Computed values

- Mn₂Pt₂O₇ (Fd3̄m): r2SCAN+U N(EF) including spin-orbit coupling 0.29 per eV per atom